Simulation summary

thermal Mo(N(CH$_3$)$_2$)4/SiH$_3$CH$_3$ ALD process for MoSi$_2$ on the Si-terminated (112) face of tetragonal MoSi$_2$, doses: 10 Pa for 2 s then 100 Pa for 10 s, with 5 s purges by a mean-field microkinetic model on optB88-vdW//rev-vdW-DF2 (worse than guessing on published processes) (remark: this model missed its lab check; growth from the precursor alone may be false; the model has no sink for the precursor's carbon, so any that stays limits growth; saturation is unsure, as dense layers rebuild the surface; no growth of MoSi2, with solid C favoured; that may be false, as this functional puts deposition too far uphill) → net GPC (Mo, 200 °C) 0.014 atoms/nm², net GPC (Si, 200 °C) 0.029 atoms/nm²